Computed values

We ran DFT (r2SCAN) on Ca/Zr co-substituted AlN in the layered hexagonal phase, kept flat, with cation-site fractions of 16.7% and 16.7%, respectively (clamped to the wurtzite phase's (0001) plane at 0% biaxial strain, one quasi-random Al32Ca8Zr8N48 cell) (remark: not checked against measurements) and found that its energy difference from the wurtzite film, E − E_film(wurtzite) is 315.4 meV per formula unit.
When layered hexagonal (held flat) AlN with Mg on 16.7% of the cation sites and Ti on 16.7% of the cation sites (clamped to the wurtzite phase's (0001) plane at +2% biaxial strain, one quasi-random Al32Mg8Ti8N48 cell) is calculated with HSE06 on r²SCAN+rVV10 geometries (remark: not checked against measurements), the energy difference from the wurtzite film, E − E_film(wurtzite) is 126.0 meV per formula unit.
When layered hexagonal AlN doped with 8.33 cat% Y, held flat (clamped to the wurtzite phase's (0001) plane at -2% biaxial strain, one quasi-random Al44Y4N48 cell) is calculated with HSE06 on r²SCAN+rVV10 geometries (remark: not checked against measurements), the energy difference from the wurtzite film, E − E_film(wurtzite) is 558.3 meV per formula unit.
When Mg/Hf co-substituted GaN in the layered hexagonal phase, kept flat, with cation-site fractions of 16.7% and 16.7%, respectively (clamped to the wurtzite phase's (0001) plane at 0% biaxial strain, one quasi-random Ga32Mg8Hf8N48 cell) is calculated with DFT (PBEsol) (remark: not checked against measurements), the energy difference from the wurtzite film, E − E_film(wurtzite) is 325.7 meV per formula unit.
When layered hexagonal (held flat) AlN with Mg on 16.7% of the cation sites and Si on 16.7% of the cation sites (clamped to the wurtzite phase's (0001) plane at -2% biaxial strain, one quasi-random Al32Mg8Si8N48 cell) is calculated with DFT (PBEsol) (remark: not checked against measurements), the energy difference from the wurtzite film, E − E_film(wurtzite) is 541.1 meV per formula unit.
When Ca/Ti co-substituted AlN in the layered hexagonal phase, kept flat, with cation-site fractions of 8.33% and 8.33%, respectively (clamped to the wurtzite phase's (0001) plane at +1% biaxial strain, one quasi-random Al40Ca4Ti4N48 cell) is calculated with HSE06 on r²SCAN+rVV10 geometries (remark: not checked against measurements), the energy difference from the wurtzite film, E − E_film(wurtzite) is 295.3 meV per formula unit.
We ran HSE06 on r²SCAN+rVV10 geometries on Mg/Hf co-substituted AlN in the layered hexagonal phase, kept flat, with cation-site fractions of 8.33% and 8.33%, respectively (clamped to the wurtzite phase's (0001) plane at 0% biaxial strain, one quasi-random Al40Mg4Hf4N48 cell) (remark: not checked against measurements) and found that its energy difference from the wurtzite film, E − E_film(wurtzite) is 321.9 meV per formula unit.
We ran DFT (PBEsol) on Ca/Ti co-substituted GaN in the layered hexagonal phase, kept flat, with cation-site fractions of 16.7% and 16.7%, respectively (clamped to the wurtzite phase's (0001) plane at +2% biaxial strain, one quasi-random Ga32Ca8Ti8N48 cell) (remark: not checked against measurements) and found that its energy difference from the wurtzite film, E − E_film(wurtzite) is 261.8 meV per formula unit.
We ran DFT (r2SCAN) on layered hexagonal (held flat) GaN with Zn on 8.33% of the cation sites and Si on 8.33% of the cation sites (clamped to the wurtzite phase's (0001) plane at -2% biaxial strain, one quasi-random Ga40Zn4Si4N48 cell) (remark: not checked against measurements) and found that its energy difference from the wurtzite film, E − E_film(wurtzite) is 634.6 meV per formula unit.